monoclinic Sc2SeS2 in C2/m, temperature: 300, bands: hse06, carriers: holes, doping: 19 / AMSET (r2SCAN's bands fitted to HSE06's, with spin-orbit coupling) / Seebeck coefficient calculated with AMSET at 300 K and a hole concentration of 10¹⁹ cm⁻³: 166 μV K⁻¹ / p-type PF_max (AMSET, 300 K): 5.7 μW/(cm K²) / (S²σ)_max for hole doping along the highest-PF axis (AMSET, T = 300 K): 8.5 μW/(cm K²) / ratio of the maximum p-type power factor along the best axis to the worst-axis power factor at the same carrier concentration (AMSET, 300 K): 2.2 / maximum p-type thermoelectric figure of merit at 300 K (assumed κ_L): 0.14